HSE predicts that In2Al5Sb4As3 [R3m] has a lowest optical phonon at the zone centre (negative if imaginary) of 28.90 cm⁻¹.